First-principles data

Within WC, RhPt2Ge4 (space group C2/m) is found to have an electronic DOS in a window of about ±0.2 eV centered on the Fermi energy of 0.259 states/eV per atom.

D1a WNi4(101) (6.0 Å film) was studied in HISS, where its electronic DOS in a window of about ±0.2 eV centered on the Fermi energy equals 0.630 states/eV per atom.